Computed values

Within PBEsol+DMFT, Fe₇Co (Fm-3m, No. 225) (remark: doubtful: the result may owe much to the strain of another method's geometry) is found to have a largest long-lived d-shell local moment in the paramagnetic state of 0.717 Bohr magnetons, a largest instantaneous d-electron local moment of 1.953 Bohr magnetons and an effective mass enhancement of 1.972. K2SrCr2O8 (R-3m) was studied in RS-DDH, where its calculated widest DOS gap near the Fermi level E_F equals 5.686 eV and its calculated E_gap (HOMO-LUMO) equals 5.686 eV. the (10-10) Ba₂Pt₄InSn surface (P-3m1, No. 164) (12.0 Å thick layer) was studied in DFT (PBEsol), where its surface energy γ equals 1.26 J/m^2. Within DFT (PBEsol), Sc₄GeTe₄ (C2/m, No. 12) is found to have a lowest optical-branch frequency at the BZ center (negative for an imaginary mode) of 65.50 cm^-1.